Simulation summary

DFT (r2SCAN) predicts that V_{Nb}-mediated Au_{Nb} diffusion in Nb (path: the lowest for long-range travel) (remark: an unconfirmed saddle; the same calculation in PBEsol missed its lab check) has a migration volume (positive if pressure raises the barrier) of 0.7 Å³, a slope of the migration barrier with tensile biaxial strain in the (110) plane (minimum over orientations) of -74 meV/%, a slope of the migration barrier with tensile biaxial strain in the (110) plane (maximum over orientations) of 67 meV/% and a slope of the migration barrier with tensile strain under uniaxial stress along [100] of -2 meV/%.